Calculated properties

1. BN [F-43m], S on N's site next to interstitial H, charge +1, spin 1/2, about Cs symmetry, nucleus: B with 3 N at 1.52 to 1.54 Å and 1 S at 1.78 Å, 2.57 Å from the atom with the most spin: HSE06 (remark: this charge is never the stable one; in a test radical the isotropic part was over 25% off the all-electron value) principal ¹¹B hyperfine value (smallest in size) 15.3 MHz, principal ¹¹B hyperfine value (middle in size) 16.5 MHz, principal ¹¹B hyperfine value (largest in size) 22.0 MHz, core-polarization part of the isotropic ¹¹B hyperfine coupling -1.35 MHz